At the r²SCAN ΔSCF on r²SCAN+rVV10 geometries level, a Co atom (bonded to 6 C, and to Si of the surface) of intact adsorbed CoCp(CO)2 on bare Si(100), with buckled dimers (p(2×2)) (coverage 0.85 per nm²) (remark: its lab check passed, but had no case like this; partly dissociated, with a bond stretched by over 18%; its calibration, in a metal, may not carry over; less sure, as electrons probably drifted into a level that the hole pulls down; less sure for a transition metal in a compound) shows a binding energy E_b of the cobalt 2p3/2 level with respect to the vacuum level of the surface without adsorbates (calibrated to one measured line) of 786.14 eV.